{"formula": "amorphous InGaZnO4 of low density (5.53 g/cm³)", "case": "O atom (bonded to 1 In, 1 Ga and 2 Zn; 3.21 Å from the defect) at an O vacancy holding two H (charge 0; as two H on metals; the missing O was bonded to 4 In; nearest metals In at 2.1 Å, In at 2.3 Å, In at 2.3 Å, In at 2.5 Å and Zn at 3.5 Å)", "xc": "HSE06 on r2SCAN geometries", "remark": "such values missed their lab check; a learned potential made the glass; the structure isn't a minimum in HSE06", "¹⁷O quadrupolar coupling constant C_Q [MHz]": -3.50}
{"formula": "a-In–Ga–Zn–O with cation ratio In:Ga:Zn = 2:1:1", "case": "O atom (bonded to 1 In, 2 Ga and 1 Zn at 1.90 to 2.27 Å), non-defective cell, melt-quench realization 7", "xc": "r2SCAN", "remark": "such values missed their lab check; a learned potential made the glass", "¹⁷O quadrupolar coupling constant C_Q [MHz]": 4.30, "EFG asymmetry parameter η": 0.39}
{"formula": "In-Zn-O in the amorphous phase (In:Zn at. ratio 1:1)", "case": "O atom (bonded to 3 In and 1 Zn; 3.29 Å from the defect) at an O vacancy (charge +2; the missing O was bonded to 1 In and 3 Zn; nearest metals Zn at 2.3 Å, Zn at 2.3 Å, Zn at 2.5 Å, In at 2.5 Å and Zn at 3.0 Å)", "xc": "HSE06 on r2SCAN geometries", "remark": "such values missed their lab check; a learned potential made the glass", "¹⁷O quadrupolar coupling constant C_Q [MHz]": 2.39}
{"formula": "a-In–Ga–Zn–O with cation ratio In:Ga:Zn = 1:3:2", "case": "O atom (bonded to 1 In, 1 Ga and 2 Zn at 1.87 to 2.54 Å), non-defective cell, melt-quench realization 4", "xc": "r2SCAN with semicore states", "remark": "such values missed their lab check; a learned potential made the glass", "¹⁷O quadrupolar coupling constant C_Q [MHz]": -4.01}
{"formula": "amorphous In-Ga oxide (In:Ga = 2:1)", "case": "O atom (bonded to 3 In and 1 Ga; 3.39 Å from the defect) at an O vacancy holding two H (charge 0; as two H on metals; the missing O was bonded to 4 In; nearest metals In at 2.1 Å, In at 2.2 Å, In at 2.6 Å, In at 2.6 Å and In at 3.5 Å)", "xc": "HSE06 on r2SCAN geometries", "remark": "such values missed their lab check; a learned potential made the glass", "¹⁷O quadrupolar coupling constant C_Q [MHz]": 3.00}
{"formula": "In-Ga-O in the amorphous phase (In:Ga at. ratio 1:5)", "case": "O atom (bonded to 3 Ga at 1.84 to 2.00 Å), non-defective cell, melt-quench realization 1", "xc": "HSE06 on r2SCAN geometries", "remark": "such values missed their lab check; a learned potential made the glass", "¹⁷O quadrupolar coupling constant C_Q [MHz]": 4.39}
{"formula": "amorphous In-Ga-Zn oxide (In:Ga:Zn = 4:2:3)", "case": "O atom (bonded to 1 In and 2 Ga; 3.90 Å from the defect) at interstitial H (charge +1; as a hydroxyl; nearest metals In at 2.6 Å, In at 2.6 Å, In at 2.7 Å, Ga at 2.8 Å and In at 3.0 Å)", "xc": "r2SCAN", "remark": "such values missed their lab check; a learned potential made the glass", "¹⁷O quadrupolar coupling constant C_Q [MHz]": 4.79, "EFG asymmetry parameter η": 0.44}
{"formula": "amorphous In-Ga-Zn oxide (In:Ga:Zn = 2:2:1)", "case": "O atom (bonded to 1 In and 2 Ga; 2.58 Å from the defect) at interstitial H (charge -1; as H on metal; nearest metals In at 1.9 Å, In at 2.0 Å, Ga at 2.6 Å, Ga at 3.1 Å and In at 3.1 Å)", "xc": "r2SCAN", "remark": "such values missed their lab check; a learned potential made the glass; usually not the lowest form at this charge", "¹⁷O quadrupolar coupling constant C_Q [MHz]": 5.85, "EFG asymmetry parameter η": 0.49}
{"formula": "a-In–Ga–Zn–O with cation ratio In:Ga:Zn = 3:1:1", "case": "O atom (bonded to 1 In and 2 Ga; to 2 In and 1 Ga without the defect; 2.46 Å from the defect) at interstitial H (charge -1; as H on metal; nearest metals In at 1.8 Å, In at 2.2 Å, Ga at 2.9 Å, In at 3.0 Å and Zn at 3.7 Å)", "xc": "LAK on r2SCAN geometries", "remark": "such values missed their lab check; a learned potential made the glass; usually not the lowest form at this charge; includes a lasting rearrangement of the glass", "¹⁷O quadrupolar coupling constant C_Q [MHz]": 4.75}
{"formula": "a-In–Ga–Zn–O with cation ratio In:Ga:Zn = 2:3:1", "case": "O atom (bonded to 3 Ga and 1 Zn; 3.50 Å from the defect) at an O vacancy (charge 0; the missing O was bonded to 1 In and 2 Ga; nearest metals Ga at 1.5 Å, Ga at 1.5 Å, In at 2.3 Å, Ga at 2.7 Å and Ga at 3.5 Å)", "xc": "LAK on r2SCAN geometries", "remark": "such values missed their lab check; a learned potential made the glass", "¹⁷O quadrupolar coupling constant C_Q [MHz]": 2.59}
{"formula": "a-In–Ga–Zn–O with cation ratio In:Ga:Zn = 1:1:2", "case": "O atom (bonded to 2 In and 1 Ga at 1.82 to 2.15 Å), non-defective cell, melt-quench realization 1", "xc": "LAK on r2SCAN geometries", "remark": "such values missed their lab check; a learned potential made the glass", "¹⁷O quadrupolar coupling constant C_Q [MHz]": 4.64}
{"formula": "a-In–Ga–Zn–O with cation ratio In:Ga:Zn = 4:1:1", "case": "O atom (bonded to 3 In; to 3 In and 1 Zn without the defect; 2.79 Å from the defect) at interstitial H (charge -1; as H on metal; nearest metals Zn at 1.6 Å, In at 1.8 Å, In at 3.0 Å, Ga at 3.2 Å and In at 3.2 Å)", "xc": "LAK on r2SCAN geometries", "remark": "such values missed their lab check; a learned potential made the glass; usually not the lowest form at this charge", "¹⁷O quadrupolar coupling constant C_Q [MHz]": 4.32}
{"formula": "In-Ga-O in the amorphous phase (In:Ga at. ratio 1:2)", "case": "O atom (bonded to 1 In and 2 Ga; 3.24 Å from the defect) at an O vacancy holding one H (charge -1; as H on metal; the missing O was bonded to 4 In; nearest metals In at 2.0 Å, In at 2.1 Å, In at 2.2 Å, In at 2.8 Å and Ga at 3.3 Å)", "xc": "LAK on r2SCAN geometries", "remark": "such values missed their lab check; a learned potential made the glass; metals trap two of the electrons, and in HSE06 such forms are almost never as stable as charge +1", "¹⁷O quadrupolar coupling constant C_Q [MHz]": 4.88}
{"formula": "amorphous Ga-Zn oxide (Ga:Zn = 2:1)", "case": "O atom (bonded to 2 Ga and 1 Zn; 3.12 Å from the defect) at an O vacancy holding one H (charge +1; as H on metal; the missing O was bonded to 3 Ga; nearest metals Ga at 1.8 Å, Ga at 2.0 Å, Ga at 2.3 Å, Ga at 3.3 Å and Zn at 3.4 Å)", "xc": "HSE06 on r2SCAN geometries", "remark": "such values missed their lab check; a learned potential made the glass", "¹⁷O quadrupolar coupling constant C_Q [MHz]": 6.11}
{"formula": "a-In–Ga–Zn–O with cation ratio In:Ga:Zn = 5:1:3", "case": "O atom (bonded to 2 In and 1 Zn; 2.81 Å from the defect) at interstitial H (charge -1; as H on metal; nearest metals In at 2.0 Å, In at 2.0 Å, Zn at 2.4 Å, Zn at 2.8 Å and In at 3.6 Å)", "xc": "LAK on r2SCAN geometries", "remark": "such values missed their lab check; a learned potential made the glass; usually not the lowest form at this charge", "¹⁷O quadrupolar coupling constant C_Q [MHz]": 5.37}
{"formula": "amorphous Ga-Zn oxide (Ga:Zn = 1:5)", "case": "O atom (bonded to 1 Ga and 3 Zn; 3.57 Å from the defect) at an O vacancy (charge 0; the missing O was bonded to 4 Zn; nearest metals Zn at 1.4 Å, Zn at 1.9 Å, Zn at 1.9 Å, Ga at 3.3 Å and Zn at 3.5 Å)", "xc": "HSE06 on r2SCAN geometries", "remark": "such values missed their lab check; a learned potential made the glass", "¹⁷O quadrupolar coupling constant C_Q [MHz]": -2.51}